DFT results

With r²SCAN+rVV10, we obtain for Ra2HgBi2 in Cmc21 a bulk modulus of 28 GPa. Calculations on LuNiAl in P-62m with DFT (r2SCAN) yield a bulk modulus of 109 GPa. Calculations on K35F39 in P-1 with r²SCAN+rVV10 yield a bulk modulus of 23 GPa. Calculations on Hf4SnB4S in P-6m2 with DFT (r2SCAN) yield a bulk modulus of 183 GPa. With DFT (r2SCAN), we obtain for cesium hexafluorostannate (Cs2SnF6) in P-3m1 a bulk modulus of 25 GPa. With DFT (r2SCAN), we obtain for Ni6Ge2Si in P-62m (no spin) a bulk modulus of 186 GPa. Calculations on ordered Na0.25Li0.75F in R-3m with DFT (r2SCAN) yield a bulk modulus of 69 GPa. Calculations on MgMnO2(OH)2 in Pm with DFT (r2SCAN) yield a bulk modulus of 139 GPa.